Calculated properties

Formula; Space group; Method; net magnetization [μB per atom]
ThSnF6; #4; r²SCAN; 0.00
LiClO2; #138; r2SCAN+rVV10; 0.00
LuOF; #216; r²SCAN; 0.00
Pb2OSe; Pnma; r²SCAN; 0.00
ThPd2Si2; #139; r²SCAN; 0.00
Mo5P4S; Amm2; r²SCAN; 0.00
CaTc3Rh3P4; P-6m2; GGA-PBEsol; 0.00
RbSrCl3; #62; r2SCAN+rVV10; 0.00